We ran r2SCAN+U+rVV10 on I8 K3 Mn2 (R-3m, #166) and found that its DOS at EF is 0.53 per eV per atom.
We ran r2SCAN meta-GGA on Al5 Sc4 Y1 (P4/mmm, #123) and found that its DOS at EF is 0.38 per eV per atom.
When La2 Si3 Zn1 (Fmmm, #69) is calculated with r2SCAN meta-GGA, the DOS at EF is 0.22 per eV per atom.
We ran r2SCAN meta-GGA on Ge4 In2 Rh4 Sr1 (I-42m, #121) and found that its DOS at EF is 0.17 per eV per atom.
When Ge3 P1 V12 (Pmmm, #47) is calculated with r2SCAN meta-GGA, the DOS at EF is 1.23 per eV per atom.
When Cu1 Pt5 Y4 (C2/m, #12) is calculated with r2SCAN meta-GGA, the DOS at EF is 0.40 per eV per atom.
When BaMgIn (P4/nmm) is calculated with r2SCAN meta-GGA, the DOS at EF is 0.64 per eV per atom.
When ScPd2Au6 (C2/m) is calculated with r2SCAN meta-GGA, the DOS at EF is 0.29 per eV per atom.
We ran r2SCAN meta-GGA on Al1 Pd1 Pt1 Zn1 (F-43m, #216) and found that its DOS at EF is 0.35 per eV per atom.
When ErPdSn (Pnma) is calculated with r2SCAN meta-GGA, the DOS at EF is 0.40 per eV per atom.
When Eu1 Ge2 Ru2 (I4/mmm, #139) is calculated with r2SCAN meta-GGA, the DOS at EF is 0.73 per eV per atom.
We ran r2SCAN meta-GGA on Fe2 Sc1 Ta1 (P4/mmm, #123) and found that its DOS at EF is 0.30 per eV per atom.